r2SCAN+rVV10 gives a Cl atom (bonded to H, and to Ru of the surface) of intact adsorbed HCl on bare Ru(0001) slab (coverage 0.99 × 10¹⁴ cm⁻²) (remark: at best metastable, as a reacted form is lower) a bond length Cl-H of 1.30 Å, a bond length Cl-Ru (to the surface) of 2.57 Å and a height above the adsorbate-free surface's top heavy atom of 2.6 Å.
r2SCAN+rVV10 predicts that a Cl atom (in HCl, which has no bond to the surface; bonded to H; accepting an H bond from O, donating an H bond to O) of reacted PCl3 (split into Cl2P (on O) and HCl (with H from the slab, with no bond to the surface)) on hydroxylated α-Al2O3(0001) termination with 15.3 μ-OH/nm² (coverage 0.73 × 10¹⁴ cm⁻²) (remark: other products may be lower) has a bond length Cl-H of 1.38 Å, a hydrogen-bond length from H to its acceptor (accepted from O) of 2.59 Å, a hydrogen-bond length from H to its acceptor (donated to O) of 1.50 Å and a height above the adsorbate-free surface's top heavy atom of 2.7 Å.